Within PBEsol on HSE06 geometries, Ag on the In site (Ag(In)) in bixbyite In2O3 [Ia-3] (charge -1, spin 1/2, on the In site with 6 O at a mean 2.19 Å, about C2 symmetry, nucleus: In with 6 O at 2.15 to 2.19 Å, 3.75 Å from the atom with the most spin, mean of 2 alike) is found to have a C_Q(¹¹⁵In) of 158 MHz and a spin-up minus spin-down electron count in the atom's Voronoi cell of 0.002 electrons.